Simulation summary

Formula & Space group & Theory & Strongest IR peak position [1/cm] & Highest infrared intensity among the vibrational modes [km/mol] & Combined IR intensity of all vibrational modes [km/mol] & max. polar LO freq. [1/cm] \\
\hline
SbOF & Pbca, #61 & r2SCAN+rVV10 and r2SCAN & 428 & 315 & 1944 & 697 \\
Tm$_2$V$_2$O$_7$ & Fd-3m, #227 & r2SCAN+U and HSE06 & 367 & 6205 & 18736 & 747 \\
Zn$_2$SnGeP$_4$ & I-4, #82 & r²SCAN & 339 & 645 & 2158 & 382 \\
MnTa$_3$(PO$_4$)$_6$ & P1, #1 & r2SCAN+U and HSE06 & 943 & 7007 & 48347 & 1296 \\
AgHg$_2$BS$_4$ & Pmn2$_1$, #31 & r²SCAN & 596 & 516 & 2968 & 632 \\
Er$_2$O$_2$(CN$_2$) & P-3m1, #164 & r²SCAN & 2140 & 3442 & 7126 & 2236 \\
Li$_5$SbO$_5$ & C2/m, #12 & r²SCAN & 355 & 1494 & 6436 & 817 \\
Cr(SeO$_3$)$_2$ & P2$_1$/c, #14 & r2SCAN+U and HSE06 & 627 & 1799 & 11274 & 833 \\
ZnBa2B6O12 & P-1 & r²SCAN & 1405 & 2739 & 16331 & 1532 \\
Hg$_2$GeSiP$_4$ & I-4, #82 & r²SCAN & 456 & 1019 & 2980 & 472 \\
Tutton's salt Tl$_2$Fe(SO$_4$)$_2$·6H$_2$O & - & r2SCAN+U and HSE06 & 3326 & 4517 & 29983 & 3531 \\
MnNb$_2$O$_6$ & Pbcn, #60 & r2SCAN+U and HSE06 & 682 & 1700 & 11820 & 874 \\
In2AlN3 & Cmc21 & r²SCAN & 482 & 1196 & 5963 & 753 \\
RbSb2 & C2/m & r2SCAN+rVV10 and r2SCAN & 91 & 33.0 & 108 & 186 \\
Ca3GeO4Cl2 & Pnma & r²SCAN & 710 & 554 & 4728 & 786 \\
MgHfO$_3$ & R-3, #148 & r²SCAN & 317 & 1543 & 4163 & 718 \\
Sm$_4$O$_4$Se$_3$ & Amm2, #38 & r²SCAN & 347 & 2266 & 7889 & 533 \\
K2AgVS4 & Fddd & r2SCAN+rVV10 and r2SCAN & 452 & 599 & 1532 & 483 \\
LiGaRh$_4$O$_8$ & F-43m, #216 & r²SCAN & 496 & 3180 & 7481 & 637 \\
AgZn$_2$InTe$_4$ & I-42m, #121 & r2SCAN+rVV10 and r2SCAN & 172 & 322 & 984 & 192 \\
gamma-CaSO$_4$ & P6$_2$22, #180 & r²SCAN & 1102 & 1391 & 3536 & 1231 \\
sarcopside-type Ni3(PO4)2 & P21/c & r2SCAN+U and HSE06 & 1051 & 1683 & 7784 & 1163 \\
AgCuZnF$_6$ & P-31c, #163 & r2SCAN and HSE06 & 360 & 1156 & 2486 & 486 \\
CsHSO4 & P2_1/c & r²SCAN & 2934 & 2069 & 5777 & 3038 \\